Computed values

## Ga4GeS4 (space group Pa-3)
HSEsol, of the electrons alone, at long wavelengths results
refractive index: 2.689
n_max − n_min: 0.000

## CaTiO3 (space group Pbcm)
r2SCANh, of the electrons alone, at long wavelengths results
refractive index: 2.239
n_max − n_min: 0.042
expt.: CaTiO3 (perovskite, Pnma): size of the birefringence 0.017 (at 589 nm); CaTiO3 (perovskite, optically isometric): refractive index 2.38 (at 589 nm, stabilised by a few per cent calcium aluminate in solid solution)